Computed values

PET-OMAD-S (machine-learned potential) gives rhombohedral Ba2AuO2F in R-3m a volume of 22.1 Å³/atom.
HSE06 gives orthorhombic In3Al2P3As2 in Imm2 (-1% biaxial strain in the (001) plane) a calculated smallest direct gap of 1.607 eV, an energy relative to the unstrained cell of 1.638 meV/atom and a mean in-plane stress, positive in tension of -1.082 GPa.